crystal	space group	method	result
orthorhombic LaPS4	Pnnm, No. 58	r2SCAN+rVV10	density 3.39 g cm⁻³; crystal binding energy relative to isolated atoms 4.65 eV atom⁻¹
tetragonal CsPt4Si4	I4/m, No. 87	r2SCAN+rVV10	density 10.16 g cm⁻³; formation energy ΔEcp relative to the most competing phases -26 meV atom⁻¹; crystal binding energy relative to isolated atoms 5.60 eV atom⁻¹; N(EF) 0.13 per eV per atom
K3CuI4	I-43m	r2SCAN+rVV10	density 4.01 g cm⁻³; formation energy ΔEcp relative to the most competing phases 56 meV atom⁻¹; crystal binding energy relative to isolated atoms 2.85 eV atom⁻¹
orthorhombic RbCdZrF7	Cmcm, No. 63	r2SCAN	density 4.34 g cm⁻³; formation energy ΔEcp relative to the most competing phases 2 meV atom⁻¹; crystal binding energy relative to isolated atoms 4.80 eV atom⁻¹
hexagonal NaGeAs	P63mc, No. 186	r2SCAN	density 4.03 g cm⁻³; crystal binding energy relative to isolated atoms 2.96 eV atom⁻¹
triclinic FeIn2GaSe4	P1, No. 1	r2SCAN+rVV10	density 5.37 g cm⁻³; formation energy ΔEcp relative to the most competing phases 160 meV atom⁻¹; crystal binding energy relative to isolated atoms 3.44 eV atom⁻¹
cubic Tl8Se7	Fm-3m, No. 225	r2SCAN	density 8.22 g cm⁻³; crystal binding energy relative to isolated atoms 2.60 eV atom⁻¹; N(EF) 0.558 per eV per atom
Li2SrMgSb2	P3m1	r2SCAN	density 4.03 g cm⁻³; formation energy ΔEcp relative to the most competing phases 4 meV atom⁻¹; crystal binding energy relative to isolated atoms 2.88 eV atom⁻¹